Calculations on a Zn–N defect pair (Zn_In–N_O) in bixbyite indium sesquioxide (charge +2, spin 1, on the In site with 6 O at a mean 2.19 Å, about C1 symmetry, nucleus: In with 5 O at 2.10 to 2.17 Å, 2.64 Å from the atom with the most spin) with r2SCAN on HSE06 geometries yield a CQ(¹¹⁵In) of 208 MHz and an atomic spin population (Voronoi partitioning) of 0.016 electrons.